Simulation summary

[r2SCAN+U] Ca1 Mn3 O14 P4 (P21/c, no. 14): ΔH_f = -2.61 eV atom⁻¹
[r²SCAN] Na1 O8 Pu1 S1 W1 (I-4, no. 82): ΔH_f = -2.38 eV atom⁻¹
[r2SCAN+U] Co1 K3 N6 O12 (Fm-3, no. 202): ΔH_f = -0.86 eV atom⁻¹
[r²SCAN] Ba3Ag2Al7 (R-3m): ΔH_f = -0.24 eV atom⁻¹
[r²SCAN] Ba1 Gd1 O2 (R-3m, no. 166): ΔH_f = -2.95 eV atom⁻¹
[r²SCAN] B2 Ni1 Ti2 (P4/mbm, no. 127): ΔH_f = -0.77 eV atom⁻¹
[r²SCAN] Nb4 Ta5 (Fmmm, no. 69): ΔH_f = 0.00 eV atom⁻¹
[r²SCAN] N4 Rb2 Th1 U1 (P2/m, no. 10): ΔH_f = -1.17 eV atom⁻¹
[r²SCAN] Ga5 Mn1 Rh4 (P4/mmm, no. 123): ΔH_f = -0.61 eV atom⁻¹
[r²SCAN] Ti4MnBe3 (P4/mmm): ΔH_f = -0.16 eV atom⁻¹
[r²SCAN] LaCeAg2O2Se2 (P4mm): ΔH_f = -2.19 eV atom⁻¹
[r²SCAN] F6 Nb1 Pb1 (C2/m, no. 12): ΔH_f = -2.98 eV atom⁻¹